DFT results

| Crystal | Theory | Remark | E<sub>m</sub>(Cl_Au–V_Au) along [001] [eV] |
|---|---|---|---|
| chlorine grain-boundary diffusion along the CSL Σ5 (210)[001] symmetric tilt boundary in face-centred cubic gold | RPBE | the same calculation in r2SCAN missed its lab check | 0.46 |